{"compound": "amorphous InGaZnO4 quenched at 3 K/ps", "system": "O atom (bonded to 2 Ga and 1 Zn; 2.76 Å from the defect) at an O vacancy holding one H (charge +1; as H on metal; the missing O was bonded to 2 In and 1 Ga; nearest metals Ga at 1.8 Å, In at 2.0 Å, In at 2.4 Å, Zn at 3.2 Å and Zn at 3.3 Å)", "method": "DFT-r2SCAN", "remark": "not checked against measurements; a learned potential made the glass; without the cell's charged background, about 0.2 eV higher per unit of positive charge; with the core hole its sign may differ", "initial-state O 1s core-level shift (CLS) from the mean O binding energy in the defect-free film [eV]": 0.32, "change in the atom's initial-state O 1s binding energy on introducing the defect [eV]": 0.21}